Q: What does r²SCAN+SOC give for LaHg3Al (I4mm)?
A: The cell volume per atom is 24 Å³ per atom.

Task: estimate the B3PW91 result for ordered GaAs0.25Sb0.75 (I-42m).
Answer: computed smallest direct gap 0.910 eV
In experiments on GaAs0.25Sb0.75 (alloy, F-43m), the band gap is 0.68 eV (polycrystal, 300 K, optical).

Q: What does r²SCAN+SOC give for Ga4N3As (Pmm2) (remark: doubtful: it includes the strain energy of another functional's geometry)?
A: The enthalpy of formation is -0.4 eV atom⁻¹.

Q: What does PET-OMAD-S (machine-learned potential) give for NbO2F (Imma)?
A: The cell volume per atom is 15 Å³ per atom.

Q: What does optB88-vdW give for Y2LiSb4 (P-4m2)?
A: The cell volume per atom is 26 Å³ per atom.

Task: estimate the HSE result for Rb3AgBr2 (I4/mmm) (lattice fixed to that of Cs3AgBr2).
Answer: computed E_gap 2.1 eV

Q: What does GGA-PBEsol give for VZn3 (P6_3/mmc) (remark: without LO-TO splitting)?
A: The highest phonon wavenumber at q = 0 (without LO–TO splitting) is 288 cm⁻¹.

Q: What does GGA-PBEsol give for CdMg3Se4 (Pmm2)?
A: The cell volume per atom is 27 Å³ per atom.

Q: What does HSE06@PBE give for phase III KNO3 (+0.5% biaxial strain parallel to (10-10))?
A: The computed E_gap is 5.2 eV.

Q: What does PBEsol+D3(BJ) give for MgGeAsP (I212121) (remark: doubtful)?
A: The electron effective mass m* is 0.31 m0.

Task: estimate the r²SCAN result for NaGe2H3O5 (P1).
Answer: enthalpy of formation -1.2 eV atom⁻¹

Task: estimate the PBEsol+SOC result for LaMn2GeSi (I4mm).
Answer: total magnetic moment per atom 0.7 μB per atom

Task: estimate the r²SCAN result for Hf2CoSn3 (Cmmm).
Answer: enthalpy of formation 0.0 eV atom⁻¹

Task: estimate the r²SCAN result for Au3TlTiS4 (P-43m).
Answer: harmonic average of the effective mass of holes over crystal directions 0.478 m0 and frequency of the highest optical mode at Γ in the computed cell 392.4 cm⁻¹

Task: estimate the PET-MAD-S 1.6 (machine-learned potential) result for Cu2CdSiSeTe3 (Cm) (uniaxial [100] strain of -3%) (remark: without LO-TO splitting).
Answer: highest phonon wavenumber at q = 0 (without LO–TO splitting) 367 cm⁻¹

Q: What does PET-OMat-S (machine-learned potential) give for Ga3AlN3As (P3m1) (applied [1-100]–[11-20] shear of +3.6%)?
A: The wavenumber of the lowest-lying optical phonon at the Brillouin zone centre (negative if imaginary) is 64.02 cm⁻¹.

Task: estimate the HSE06+D3(BJ) result for HfZrTiSe6 (P312).
Answer: computed E_gap 0.4 eV

Q: What does GGA-PBEsol give for Ca3SnF2 (Cmcm) (+1.6% biaxial strain in the (001) plane) (remark: without LO-TO splitting)?
A: The highest phonon wavenumber at q = 0 (without LO–TO splitting) is 399 cm⁻¹.

Task: estimate the AM05 result for YScCTe (P-3m1).
Answer: DOS within ~0.2 eV of E_F 0.269 states/eV per atom

Q: What does HSE give for In6P4SbAs (Cm) (-3% biaxial strain parallel to (010))?
A: The computed E_gap is 0.8 eV.

Q: What does HSE give for ordered Mg0.25Cd0.75Se0.25Te0.75 (P3m1)?
A: The computed smallest direct gap is 1.410 eV.

Q: What does PET-OMAD-S+D3(BJ) (machine-learned potential) give for Ga5PAs4 (I-4m2)?
A: The cell volume per atom is 21 Å³ per atom.

Task: estimate the PBEsol+SOC result for Bi3AlO (Pm-3m).
Answer: DOS within ~0.2 eV of E_F 0.385 states/eV per atom

Q: What does GGA-PBEsol give for Hf2Ni2AlSb (I-42d)?
A: The cell volume per atom is 18 Å³ per atom.

Task: estimate the HSE result for NbAuLi (Cmme).
Answer: DOS within ~0.2 eV of E_F 0.337 states/eV per atom

Q: What does r²SCAN give for ordered Cd0.25Zn0.75Te (R3m)?
A: The computed smallest direct gap is 1.395 eV.

Task: estimate the GGA-PBEsol result for TiZrTa2Si2 (I4mm).
Answer: K_0 164 GPa

Q: What does PET-OMat-S (machine-learned potential) give for ZrAgGa5 (P4/mmm) (remark: without LO-TO splitting)?
A: The highest phonon wavenumber at q = 0 (without LO–TO splitting) is 205 cm⁻¹.

Q: What does LDA (VWN) give for BaMgAlSn2 (I-4m2) (+1.5% shear strain between [001] and [100])?
A: The computed E_gap is 0.0 eV.

Task: estimate the MACE-MPA-0 (machine-learned potential) result for LaSc2NO2 (P-3m1) (remark: without LO-TO splitting).
Answer: highest phonon wavenumber at q = 0 (without LO–TO splitting) 481 cm⁻¹

Task: estimate the HSE result for Ca5MgLa4 (P2/m).
Answer: cell volume per atom 40 Å³ per atom

Task: estimate the r²SCAN result for CaAg2GeS4 (I222).
Answer: harmonic average of the effective mass of holes over crystal directions 0.411 m0